DFT results

Experimentally, TiO2 (phase not stated) has an electron affinity of 4 eV. According to DFT (PBEsol), the (001) surface of TiO2 [Pnma] (18.0 Å film) has an electron affinity of 4.0 eV.
At the DFT (PBEsol) level, the (100) surface of Mg2SnSiN4 [I-4] (4.7 Å film) shows an electron affinity of 3.7 eV.
In experiments on ZnS (phase not stated), the electron affinity is 4 eV. According to PBE0@PBE, wurtzite zinc sulfide(101̄0) (film thickness 13.1 Å) has an electron affinity of 2.9 eV.
At the rev-vdW-DF2 level, AlBNP(112̄0) [No. 156] (film thickness 7.9 Å) shows an electron affinity of 3.7 eV.